Fm-3m MgO(100) on P-3m1 Ge2Sb2Te5(0001); r2SCAN+rVV10 with HSE06 band edges; band offset VBM(MgO) − VBM(Ge2Sb2Te5) -1.65 eV; band offset CBM(MgO) − CBM(Ge2Sb2Te5) 4.71 eV
cubic CdSe(110)/orthorhombic Ca2SiO4(100); r2SCAN+rVV10 with HSE06 band edges; band offset VBM(CdSe) − VBM(Ca2SiO4) 1.82 eV; band offset CBM(CdSe) − CBM(Ca2SiO4) -2.72 eV
orthorhombic SrSn(010)/monoclinic Bi2Se3O10(100) stack, lattice match 2; r2SCAN+rVV10 with HSE06 band edges (remark: this method failed a lab check: a barrier's change between two metals on one substrate); n-SBH 0.773 eV; p-SBH 3.92 eV
P61 In2Se3(10-10) on R-3m RbLaO2(0001); r2SCAN+rVV10 with HSE06 band edges; band offset VBM(In2Se3) − VBM(RbLaO2) -0.776 eV; band offset CBM(In2Se3) − CBM(RbLaO2) -3.66 eV